We ran PBEsol+D3(BJ) on C$_{8}$H$_{20}$AsLiO$_{4}$ in C2/c, #15 (at 9 GPa) and found that its largest spin moment on one atom is 0.721 μB.